{"compound": "ordered K0.5Rb0.5PtF6", "space_group": "R-3m, #166", "method": "BLYP", "remark": "doubtful: it includes the strain energy of another functional's geometry", "formation energy per atom [eV/atom]": -1.9}
{"compound": "La2ScAg", "space_group": "P4mm, #99", "method": "WC", "calculated band gap [eV]": 0.0}
{"compound": "HfTaNb2S8", "space_group": "C2/m, #12", "method": "LDA", "electronic DOS in a window of about ±0.4 eV centered on the Fermi energy [states/eV per atom]": 0.381}
{"compound": "(100)-oriented Cr5NiS8 surface", "space_group": "P-1, #2", "system": "10.1 Å thick film", "method": "PET-OMat-S (machine-learned potential)", "remark": "not the ground state", "surface energy per unit area [J m⁻²]": 0.4}
{"compound": "TaS2 (tantalum disulfide)", "space_group": "R-3m, #166", "system": "In-on-Ta substitution, substitution level 1/8", "method": "optB88-vdW", "remark": "doubtful: it includes the strain energy of another functional's geometry", "energy of substitution [eV]": 2.8}
{"compound": "Ba2MoW5Se6", "space_group": "Pm", "method": "r2SCAN", "remark": "doubtful", "electronic DOS in a window of about ±0.4 eV centered on the Fermi energy [states/eV per atom]": 0.357}
{"compound": "α-bismuth(III) selenide", "system": "C-on-Se substitution (3-fold site), 16.7% C substitution", "method": "LDA", "calculated widest band gap in the vicinity of the Fermi level [eV]": 0.217, "calculated energy gap between occupied and unoccupied states [eV]": 0.000, "experiment": "undoped Bi2Se3 (tetradymite type, R-3m): band gap = 0.28 eV"}
{"compound": "(11-20)-oriented BaMgBiH surface", "space_group": "P3m1, #156", "system": "12.0 Å thick film", "method": "LDA", "remark": "doubtful: it includes the strain energy of another functional's geometry", "surface energy per unit area [J m⁻²]": 0.7}
{"compound": "ordered Mg0.4Cd0.6S0.4Se0.6", "space_group": "Cm, #8", "method": "r2SCAN+D3(BJ)", "calculated widest band gap in the vicinity of the Fermi level [eV]": 1.750, "calculated energy gap between occupied and unoccupied states [eV]": 1.750}
{"compound": "alpha-tantalum hemicarbide", "system": "Bi-on-Ta substitution, substitution level 1/18", "method": "PBEsol", "energy of substitution [eV]": 5.1}
{"compound": "ordered W0.5Mo0.5S1.5Se0.5", "system": "neutral S vacancy (site 3 of 3) in a sheet, 36-atom host supercell, chemical potentials taken from the elemental phases", "method": "PET-MAD-S 1.6 (machine-learned potential)", "ΔEf [eV]": 3.2}
{"compound": "Cs3AgF4", "space_group": "Immm", "system": "(100) surface, 10.1 Å film", "method": "PBEsol", "calculated minimum direct band gap [eV]": 1.453}
{"compound": "LiAlO2 (lithium aluminum oxide)", "space_group": "R3m, #160", "method": "r2SCAN+D3(BJ)", "orientationally averaged electronic relative permittivity εr,∞": 2.865, "n∞ (orientational average)": 1.693, "Δn (ne − no)": -0.047, "experiment": "LiAlO2 (orthorhombic, Pna21): refractive index = 1.615 (at 589 nm, greatest principal value)"}
{"compound": "La3ScO6", "space_group": "Amm2, #38", "method": "HSE06", "calculated widest band gap in the vicinity of the Fermi level [eV]": 5.115, "calculated energy gap between occupied and unoccupied states [eV]": 5.115}
{"compound": "IrCoCuSi", "space_group": "F-43m, #216", "method": "r2SCAN", "electronic DOS in a window of about ±0.4 eV centered on the Fermi energy [states/eV per atom]": 0.560}
{"compound": "Al2GaB3N6", "space_group": "P31m, #157", "method": "LDA", "calculated band gap [eV]": 4.0}
{"compound": "TaMoRu3Pt3", "space_group": "P-6m2, #187", "system": "Ag-on-Ru substitution, substitution level 1/9", "method": "HSE06", "electronic DOS in a window of about ±0.4 eV centered on the Fermi energy [states/eV per atom]": 0.457}
{"compound": "Ca2MnBiO6", "space_group": "C2/m", "system": "(010) surface, 11.1 Å film", "method": "HSE06", "remark": "not the ground state; doubtful: it includes the strain energy of another functional's geometry", "surface energy per unit area [J m⁻²]": 0.9}
{"compound": "(11-20)-oriented ordered Sr0.375Ca0.625 surface", "space_group": "R-3m, #166", "system": "10.0 Å thick film", "method": "optB88-vdW", "remark": "doubtful: it includes the strain energy of another functional's geometry", "surface energy per unit area [J m⁻²]": 0.5}
{"compound": "MgLaNi2P2", "space_group": "P-3m1, #164", "system": "Al-on-Mg substitution, substitution level 1/4", "method": "r2SCAN", "cell parameter a [angstrom]": 3.978, "cell parameter along the c axis [angstrom]": 6.930, "mean dopant-site bond length (CN = 12) [angstrom]": 2.598, "per-atom volume change ΔV/V0 [%]": -1.110}
{"compound": "InGa5Sb6", "space_group": "R3, #146", "system": "neutral Sb vacancy (site 2 of 4), 24-atom host supercell, chemical potentials taken from the elemental phases", "method": "optB88-vdW", "remark": "doubtful: it includes the strain energy of another functional's geometry", "ΔEf [eV]": 2.2}
{"compound": "(101)-oriented W4Rh5Zn surface", "space_group": "P4/mmm, #123", "system": "8.2 Å thick film", "method": "HSEsol", "electronic DOS in a window of about ±0.2 eV centered on the Fermi energy [states/eV per atom]": 0.549}
{"compound": "YbCuAs2", "space_group": "P4/nmm, #129", "method": "r2SCAN", "calculated band gap [eV]": 0.0}
{"compound": "Fe13Ge3", "space_group": "Pm-3m, #221", "system": "Li-on-Fe substitution (site 2 of 4), substitution level 1/26", "method": "r2SCAN", "cell parameter a [angstrom]": 5.764, "mean dopant-site bond length (CN = 8) [angstrom]": 2.464, "per-atom volume change ΔV/V0 [%]": -0.285}
{"compound": "In4Al2NP5", "space_group": "Pm, #6", "method": "LDA", "calculated energy gap between occupied and unoccupied states [eV]": 0.052}
{"compound": "LiScI4", "space_group": "C2/m, #12", "system": "freestanding sheet, 1-layer-thick film", "method": "MS2", "remark": "doubtful", "direction-averaged hole mass mh (harmonic mean) [m_0]": 0.731}
{"compound": "Cu4TlIn3Te8", "space_group": "C2, #5", "method": "SevenNet-l3i5 (machine-learned potential)", "formation energy per atom [eV/atom]": -0.2}
{"compound": "(100)-oriented BaAg2BSe4 surface", "space_group": "I-42m, #121", "system": "6.8 Å thick film", "method": "r2SCAN", "surface energy per unit area [J m⁻²]": 0.4}
{"compound": "Sn3PtS4Se4", "space_group": "Pm, #6", "system": "Bi-on-Sn substitution (next to 3 S and 3 Se), substitution level 1/6", "method": "BEEF-vdW", "calculated energy gap between occupied and unoccupied states [eV]": 0.000}
{"compound": "AlB4P3As2", "space_group": "R3m, #160", "system": "Ge-on-P substitution (site 1 of 3), substitution level 1/12", "method": "r2SCAN+D3(BJ)", "remark": "doubtful: the moment doesn't fit the electron count, so bands are partly filled on this k-mesh", "M_tot per cell [μ_B]": 0.552, "highest spin magnetic moment among all atomic sites [μ_B]": 0.030}
{"compound": "Al8C2S7O", "space_group": "Cm, #8", "method": "PBEsol", "mean atomic volume [Å³/atom]": 18}
{"compound": "RuFeIr3", "system": "(001) slab, about 10 Å thick, orientation given in the ordered crystal's axes, with cobalt in place of the outermost iridium", "method": "r2SCAN", "remark": "doubtful", "WF [eV]": 4.7}